crystal, system, method, remark, result
Sn diffusion along the coincidence interface of Cu(111) with Ta-terminated trigonal Ta2N(0001), "commensurate 13:9 interface supercell, rotated 13.9°, Ta2N strained -1.2%/-1.2%", r²SCAN, this method missed its lab check; an idealized interface, "activation energy including any defect formation (along [-101]) 1.54 eV; activation energy including any defect formation (along [1-21]) 1.54 eV; activation energy in the easiest direction minus the bulk's -0.14 eV; activation energy in the easiest direction minus the bulk's, plus the segregation energy -0.43 eV"
C migration along a Σ3 [1-10](111) symmetric tilt boundary of bcc-Ta, -, RPBE, the same calculation in r2SCAN missed its lab check, "activation energy including any defect formation (along [1-10]) 2.19 eV; activation energy including any defect formation (along [11-2]) 2.19 eV; activation energy in the easiest direction minus the bulk's 0.68 eV; activation energy in the easiest direction minus the bulk's, plus the segregation energy -0.08 eV"
Cl diffusion in bulk fcc Cu, -, RPBE, the same calculation in r2SCAN missed its lab check, activation energy including any defect formation 1.24 eV
W diffusion along the coincidence interface of Ru(0001) with Si-terminated 3C-SiC(111), "commensurate 4:3 interface supercell, rotated 30°, SiC strained 1.4%/1.4%", r²SCAN, this method missed its lab check; an idealized interface, "activation energy including any defect formation (along [2-1-10]) 4.45 eV; activation energy including any defect formation (along [01-10]) 4.45 eV; activation energy in the easiest direction minus the bulk's -0.81 eV; activation energy in the easiest direction minus the bulk's, plus the segregation energy -1.14 eV"
Ru diffusion in bulk Mo, -, r²SCAN, this method missed its lab check, activation energy including any defect formation 3.93 eV
O diffusion along the coincidence interface of Ru(0001) with N-terminated WC-type TaN(0001), "commensurate 16:13 interface supercell, rotated 13.9°, TaN strained 2.2%/2.2%", RPBE, the same calculation in r2SCAN missed its lab check; an idealized interface, "activation energy including any defect formation (along [2-1-10]) 2.59 eV; activation energy including any defect formation (along [01-10]) 2.59 eV; activation energy in the easiest direction minus the bulk's 1.61 eV; activation energy in the easiest direction minus the bulk's, plus the segregation energy -0.53 eV"
Ti diffusion along the fcc Rh Σ3[1-10](112) STGB, -, r²SCAN, this method missed its lab check, "activation energy including any defect formation (along [1-10]) 2.64 eV; activation energy including any defect formation (along [11-1]) 2.66 eV; activation energy in the easiest direction minus the bulk's -1.09 eV; activation energy in the easiest direction minus the bulk's, plus the segregation energy -1.18 eV"
H diffusion along the coincidence interface of Ir(111) with two sheets of graphene, "lattice-matched at 13:16 surface cells with a 13.9° twist, mismatch strain of -0.5% and -0.5% taken up by graphene", r2SCAN+rVV10, the same calculation in r2SCAN missed its lab check; an idealized interface, "activation energy including any defect formation (along [-101]) 0.09 eV; activation energy including any defect formation (along [1-21]) 0.09 eV; activation energy in the easiest direction minus the bulk's -0.25 eV; activation energy in the easiest direction minus the bulk's, plus the segregation energy -1.72 eV"
Al diffusion along the (21-31) twin boundary in hcp Ru, -, RPBE, the same calculation in r2SCAN missed its lab check, "activation energy including any defect formation (along [-12-1-3]) 2.40 eV; activation energy including any defect formation (in the plane, perpendicular to [-12-1-3]) 2.75 eV; activation energy in the easiest direction minus the bulk's -2.03 eV; activation energy in the easiest direction minus the bulk's, plus the segregation energy -2.59 eV"
C migration along a Σ3 [1-10](111) symmetric tilt boundary of bcc-W, -, RPBE, the same calculation in r2SCAN missed its lab check, "activation energy including any defect formation (along [1-10]) 2.39 eV; activation energy including any defect formation (along [11-2]) 2.39 eV; activation energy in the easiest direction minus the bulk's 0.91 eV; activation energy in the easiest direction minus the bulk's, plus the segregation energy -1.98 eV"
N migration along the Σ5 (210)[001] symmetric tilt grain boundary in fcc Ir, -, r²SCAN, this method missed its lab check, "activation energy including any defect formation (along [001]) 0.68 eV; activation energy including any defect formation (along [1-20]) 1.26 eV; activation energy in the easiest direction minus the bulk's -1.59 eV; activation energy in the easiest direction minus the bulk's, plus the segregation energy -2.81 eV"
F diffusion along the coincidence interface of Rh(111) with N-terminated TiN(111), "matched at 16:13 surface cells, rotated by 13.9°, TiN strained by -0.4% and -0.4%", PBEsol, the same calculation in r2SCAN missed its lab check; an idealized interface, activation energy including any defect formation (along [-101]) 2.23 eV; activation energy including any defect formation (along [1-21]) 2.23 eV